Calculations on HgIn2ICl in C2/m with r²SCAN+rVV10 yield a calculated band gap of 0.89 eV.
Calculations on Na2Ge3P3 in C2/m with hybrid DFT (HSE06) yield a calculated band gap of 1.73 eV.
Calculations on ordered ZnSnSb₁.₅P₀.₅ in #5 with r²SCAN+rVV10 yield a calculated band gap of 0.31 eV.
With hybrid DFT (HSE06), we obtain for NiRuRh₂ intermetallic in #139 a calculated band gap of 0.00 eV.
Calculations on rhodium ruthenium oxide (Rh₂RuO₆) in #136 with hybrid DFT (HSE06) yield a calculated band gap of 0.00 eV.
With hybrid DFT (HSE06), we obtain for ytterbium chromium fluoride (YbCrF₆) in #148 a calculated band gap of 4.66 eV.
With r²SCAN+U, we obtain for Tl3CdFe2F9 in C2 a calculated band gap of 2.03 eV.
With hybrid DFT (HSE06), we obtain for barium scandium oxide (Ba₃Sc₂O₇) in #139 a calculated band gap of 0.00 eV.
With hybrid DFT (HSE06), we obtain for Mn3 O16 Te2 Ti3 in #8 a calculated band gap of 1.71 eV.
Calculations on Gd3 O7 Sb1 in #63 with hybrid DFT (HSE06) yield a calculated band gap of 4.63 eV.
Calculations on Mg5MnSb4 in P3m1 with hybrid DFT (HSE06) yield a calculated band gap of 0.77 eV.
With hybrid DFT (HSE06), we obtain for sodium cerium cadmium sulfide (Na₃Ce₂CdS₆) in #12 a calculated band gap of 0.33 eV.
With hybrid DFT (HSE06), we obtain for MgCdSe2 in R3m a calculated band gap of 2.31 eV.
With hybrid DFT (HSE06), we obtain for Fe2 O4 Si1 in #148 a calculated band gap of 3.11 eV.
With hybrid DFT (HSE06), we obtain for K1 O12 P4 Sm1 in #15 (remark: 4f levels left out) a calculated band gap of 7.45 eV.
With hybrid DFT (HSE06), we obtain for C₁₂H₈N₄S in #15 a calculated band gap of 3.56 eV.